formula, system, functional, ground-state q_Bader(Se) [e]
2H-molybdenum disulfide, "Se–Re complex (Se(S)–Re(Mo)), 2H polytype, at the measured lattice, charge +1, atom: Se with 1 Re at 2.50 Å, 2 Mo at 2.52 Å and 7 S at 3.16 to 3.22 Å, part of the defect", DFT-r2SCAN, -0.32